Computed values

## SrCa2Nb3O9 (space group P-3m1)
vdW-DF-C09 results
remark: doubtful: it includes the strain energy of another functional's geometry
formation energy referenced to the Pm-3m phases of SrNbO3 and CaNbO3: 0.756 meV per atom